First-principles data

At the HSE06 hybrid DFT level, Pt3MnO8 in R-3m, no. 166 shows an onset of strong absorption (10 per μm) of 3.891 eV, a reflectance at 589 nm of 21.01 %, a refractive index at 589 nm of 2.693, an extinction coefficient at 589 nm of 0.000, a refractive index at 193 nm of 2.815 and an extinction coefficient at 193 nm of 2.050.
According to PBE0, CdSnMg2Te4 in I-4 has an onset of strong absorption (10 per μm) of 2.671 eV, a reflectance at 589 nm of 24.88 %, a refractive index at 589 nm of 2.990, an extinction coefficient at 589 nm of 0.000, a refractive index at 193 nm of 1.873 and an extinction coefficient at 193 nm of 2.273.
At the DFT (PBEsol) level, HfGeO4 in Cmmm, no. 65 (-1.2% biaxial strain parallel to (100)) shows an onset of strong absorption (10 per μm) of 4.923 eV, a reflectance at 589 nm of 14.55 %, a refractive index at 589 nm of 2.233, an extinction coefficient at 589 nm of 0.008, a refractive index at 193 nm of 2.533 and an extinction coefficient at 193 nm of 1.359.
At the HSE06 hybrid DFT level, SnHfPb2O6 in P4/mmm, no. 123 shows an onset of strong absorption (10 per μm) of 4.490 eV, a reflectance at 589 nm of 16.62 %, a refractive index at 589 nm of 2.376, an extinction coefficient at 589 nm of 0.000, a refractive index at 193 nm of 2.341 and an extinction coefficient at 193 nm of 1.277.
According to HSE06 hybrid DFT, MgLi2SiS4 in C2 has an onset of strong absorption (10 per μm) of 5.195 eV, a reflectance at 589 nm of 13.29 %, a refractive index at 589 nm of 2.147, an extinction coefficient at 589 nm of 0.000, a refractive index at 193 nm of 3.233 and an extinction coefficient at 193 nm of 1.188.
At the TASK level, In4NPAs2 in P-4m2 shows an onset of strong absorption (10 per μm) of 1.687 eV, a reflectance at 589 nm of 27.44 %, a refractive index at 589 nm of 3.047, an extinction coefficient at 589 nm of 0.647, a refractive index at 193 nm of 1.887 and an extinction coefficient at 193 nm of 2.313.
At the r2SCAN meta-GGA level, Li2Ge2S3 in C2/m (on the lattice of Li2Ge2Se3) shows an onset of strong absorption (10 per μm) of 1.976 eV, a reflectance at 589 nm of 32.85 %, a refractive index at 589 nm of 3.586, an extinction coefficient at 589 nm of 0.573, a refractive index at 193 nm of 1.668 and an extinction coefficient at 193 nm of 1.570.
According to HSE06 hybrid DFT, ordered MgSn0.5Si0.5As2 in I-4, no. 82 (+2% biaxial strain parallel to (100)) has an onset of strong absorption (10 per μm) of 2.525 eV, a reflectance at 589 nm of 30.01 %, a refractive index at 589 nm of 3.417, an extinction coefficient at 589 nm of 0.140, a refractive index at 193 nm of 1.776 and an extinction coefficient at 193 nm of 2.353.